Simulation summary

scission of surface-bound SiH3CH2CHCH2 into surface-bound CH2CHCH2 and SiH3 on the Co/Si termination of CoSi2(110)
functional: optB88-vdW//rev-vdW-DF2
remark: not checked against measurements
ΔE_rxn (species adsorbed separately): -0.31 eV

reaction Ni(tmeda)Cl* → NiCl* + tmeda* on Ni/Si-terminated NiSi(010) (axes b < a < c), tmeda: tetramethylethylenediamine
functional: RPBE//rev-vdW-DF2
remark: this method puts whole depositions too far uphill; may include a sideways shift of the top layer, which this method favours
ΔE_rxn (species adsorbed separately): 0.23 eV

SiF2(CH3)2(ads) → SiF2CH3(ads) + CH3(ads) on Pt(111)
functional: RPBE//rev-vdW-DF2
remark: not checked against measurements
ΔE_rxn (species adsorbed separately): -0.55 eV

bare β-Ga2O3(010), reaction TiCl4 → TiCl3* + Cl* (dissociative adsorption), surface supercell of 1.37 nm²
functional: RPBE//r2SCAN+rVV10
remark: not checked against measurements
ΔE_rxn from the separated reactants to the product, at the most favourable site found: -2.51 eV

Si2N2O in non-crystalline form, reaction Si-N + HCl → Si-Cl + H-N of one molecule with one Si-N bond, single typical site: bond length 1.72 Å, Si under attack with 4 N neighbors, departing N with 3 Si neighbors and angles to the bond of 118° and 128°
functional: PBE0-D3(BJ) on r2SCAN+rVV10 geometries
remark: the same calculation in r2SCAN+rVV10 missed its lab check on reaction energies; a learned potential made the glass; other bonds change too; the molecule splits at another bond first; the attacked bond doesn't fully break
net reaction energy E_rxn (reference: molecule in vacuum and empty glass matrix, negative values favorable): 1.17 eV

RuAl(110) surface carrying 4.0 Cl atoms per nm² on its terrace, etch step *RuCl + *Cl → RuCl2(g) (the Ru is an adatom, and takes Cl from the terrace), cell area 1.00 nm²
functional: r2SCAN+rVV10
remark: not checked against measurements; its electronic state is in doubt; r2SCAN+rVV10's magnetism here may be an artefact; the open-shell product is less sure
reaction energy to the separated products: 4.76 eV
E_des of the product from its lowest-energy adsorbed state found: 4.48 eV

GaF3(01-12) (5-fold-coordinated site), ligand transfer F* + Ga(NMe2)3 → NMe2* + GaF(NMe2)2, which hands NMe2 to a top Ga atom (originally bonded to 5 F), cell area 2.01 nm²
functional: r2SCAN+rVV10
remark: not checked against measurements; other bonds change too
reaction energy ΔE = E(separated products) − E(separated reactants): -0.47 eV
desorption energy (E_des) of the gas-phase product: 2.50 eV

hydroxylated Al2O3(0001) of the α phase, with 15.3 bridging OH groups per nm², reaction O-H* + Ta(NtBu)(NMe2)3 → O-Ta(NtBu)(NMe2)2* + HNMe2 (first ligand exchange), simulation cell of area 1.37 nm²
functional: HSE06-D3(BJ)//r2SCAN+rVV10
remark: not checked against measurements; other bonds change too
reaction energy after byproduct desorption, relative to the separated reactants: -1.80 eV